{"compound": "oxygen on a monolayer of Mo on Pd(111) at +3% strain", "method": "the mean of r2SCAN and BEEF-vdW", "O adsorption energy at 1/4 ML [eV]": -4.34, "upright O vibration at 1/4 ML [cm⁻¹]": 471, "energy of swapping the top two layers under oxygen [eV/atom]": 0.87}
{"compound": "oxygen on a monolayer of Pd on Ir(111) at +1% strain", "method": "r2SCAN (our DFT code, free layers: 2, k points: 12, layers: 6)", "O adsorption energy at 1/4 ML [eV]": -1.20}
{"compound": "O/Au(111) adsorption system", "method": "r2SCAN (VASP, four layers)", "O adsorption energy at 1/4 ML [eV]": -0.14, "change in work function at 1/4 ML [eV]": 0.60}
{"compound": "-1.3%-strained Rh(1 ML)/Pt(111) surface with adsorbed oxygen", "method": "HSE06 (VASP, free layers: 2, k points: 12, layers: 4)", "O adsorption energy at 1/4 ML [eV]": -2.66, "change in work function at 1/4 ML [eV]": 0.68}
{"compound": "oxygen on Co(0001) at +1% strain", "method": "the mean of r2SCAN and BEEF-vdW", "O adsorption energy at 1/4 ML [eV]": -2.64, "O adsorption energy from 1/4 to 1/2 ML [eV]": -1.78, "O adsorption energy from 1/2 to 1 ML [eV]": -0.95, "change in work function at 1/4 ML [eV]": 0.66, "upright O vibration at 1/4 ML [cm⁻¹]": 492, "energy of swapping the top two layers under oxygen [eV/atom]": 0.00}
{"compound": "atomic oxygen on the Al monolayer supported on Ag/Au(111)", "method": "RPA (VASP, free layers: 2, k points: 12, layers: 4)", "O adsorption energy at 1/4 ML [eV]": -4.44}
{"compound": "O on Pt/Pt/Pd(111) (ε = +1%)", "method": "BEEF-vdW (VASP, free layers: 2, k points: 12, layers: 4, spin orbit: False)", "O adsorption energy at 1/4 ML [eV]": -1.12, "upright O vibration at 1/4 ML [cm⁻¹]": 439}
{"compound": "O/Rh(1 ML)/Ru/Rh(111) system", "method": "r2SCAN (our DFT code, free layers: 3, k points: 16, layers: 7)", "O adsorption energy at 1/4 ML [eV]": -1.92, "O adsorption energy from 1/4 to 1/2 ML [eV]": -1.37}
{"compound": "O on Pt(111) under -1% strain", "method": "HSE06 (VASP, free layers: 2, k points: 12, layers: 4)", "O adsorption energy at 1/4 ML [eV]": -0.99, "change in work function at 1/4 ML [eV]": 0.23}
{"compound": "O on Pd(111) under -3% strain", "method": "r2SCAN (our DFT code)", "O adsorption energy at 1/4 ML [eV]": -1.19, "O adsorption energy from 1/4 to 1/2 ML [eV]": -0.48}
{"compound": "atomic oxygen on an Al monolayer on Zn/Al(111) at a strain of -4.5%", "method": "the mean of r2SCAN and BEEF-vdW", "O adsorption energy at 1/4 ML [eV]": -4.36, "upright O vibration at 1/4 ML [cm⁻¹]": 442, "energy of swapping the top two layers under oxygen [eV/atom]": 1.1}
{"compound": "+3%-strained Re(1 ML)/Pt(111) surface with adsorbed oxygen", "method": "BEEF-vdW (VASP, free layers: 3, k points: 12, layers: 6)", "O adsorption energy at 1/4 ML [eV]": -3.74, "O adsorption energy from 1/4 to 1/2 ML [eV]": -3.45}